Computed values

## Ge_i in amorphous Cu50Ta50, relaxed from the largest voids, mean over sites
DFT (r2SCAN) results
remark: this method missed its lab check; a learned potential made the glass; single hops understate the barrier to diffusion
single-hop diffusion barrier, easiest hop: 0.88 eV

## amorphous La2Si2O7, one Ne atom
rev-vdW-DF2 on r2SCAN+rVV10 geometries results
remark: not checked against measurements; a learned potential made the glass; in some cells counted from a lower form of the glass, or a structure isn't fully relaxed
solution energy at the most stable site (relative to the free gas, negative if bound, median of 5 cells): 0.15 eV

## Ge(001)-(2×1)-H surface, reaction SiH2Cl2(g) + H* → SiH2Cl* + HCl(g) (exchange with a surface group; the molecule's Si atom gives one of its own H atoms to the leaving group, and takes the surface's) at a surface Sn atom next to Ge, 2.56 nm² cell
HSE06-D3(BJ)//r2SCAN+rVV10 results
remark: not checked against measurements
activation barrier from the adsorbed state: 1.57 eV
apparent barrier referenced to separated reactants: 1.16 eV
reverse activation energy from an intermediate: 1.39 eV
maximum uphill energy along the full pathway through desorption, from any state to any later one: 1.57 eV

## free-standing single layer of 1T-HfS2 with one adsorbed cobalt atom
r2SCAN+rVV10 results
remark: depends on the cell's size; such values missed their lab check
acceptor level (-1/0) above E_v: 1.67 eV
acceptor level (-1/0) below E_c: -0.05 eV
(0/-1) charge transition level relative to the vacuum level: -5.03 eV

## gas-phase protolysis Ru(CH3)Cp(CO)2 + CH3OH → Ru(CH3O)(CH3)(CO)2 + CpH
ωB97M-V//ωB97X-D3(BJ) results
remark: this method missed its lab check on activation energies; the saddle lies below the separated products
activation enthalpy at 298 K relative to the separated reactants on the singlet surface: 139.3 kJ/mol

## gas-phase abstraction Pt(CH3)2(cod) + Br → Pt(CH2)(CH3)(cod) + HBr, cod: 1,5-cyclooctadiene
transition-state theory with Eckart tunneling on r2SCAN-D4//ωB97X-D3(BJ) results
remark: not checked against measurements
decadic logarithm of the reaction rate constant in cm³ per molecule per second at 100 °C in the high-pressure limit: -10.7
decadic logarithm of the reaction rate constant in cm³ per molecule per second at 200 °C in the high-pressure limit: -10.6
decadic logarithm of the reaction rate constant in cm³ per molecule per second at 300 °C in the high-pressure limit: -10.7
decadic logarithm of the reaction rate constant in cm³ per molecule per second at 400 °C in the high-pressure limit: -10.8

## amorphous InGaZnO4 (cooled at 3 K/ps), Ga atom (bonded to 5 O; 2.60 Å from the defect) at interstitial H (charge +1; as a hydroxyl; nearest metals Ga at 2.3 Å, Ga at 2.6 Å, In at 2.8 Å, Zn at 2.9 Å and In at 3.0 Å)
LAK on r2SCAN geometries results
remark: such values missed their lab check; a learned potential made the glass; includes a lasting rearrangement of the glass; the sign means little, as η is near 1
⁷¹Ga quadrupole coupling constant (C_Q): 5.8 MHz

## tetragonal (P42/nmc) HfO2 co-doped with 9.38 at.% Al and 9.38 at.% P (cation basis), stress-free, one quasi-random Hf26Al3P3O64 cell
DFT (PBEsol) results
remark: not checked against measurements; the tetragonal cell is distorted, and is tetragonal only on average
min(a_pc, b_pc, c_pc): 5.022 Å
length of the middle pseudocubic axis: 5.051 Å
longest pseudocubic lattice constant: 5.137 Å